First-principles data

HISS gives C on Hf's site near the interface of monoclinic HfO2(001) on amorphous SiO2 (0.4 Å into the monoclinic HfO2 from interface 2, at a site bonded to 7 O) (remark: one site in one model; shallow levels aren't counted; includes a wider rearrangement of the stack; its depth differs with its charge) a lowest-energy charge state with the Fermi level at the valence-band maximum of monoclinic HfO2 of 2 e and a stable charge state at EF = E_CBM of monoclinic HfO2 of -2 e.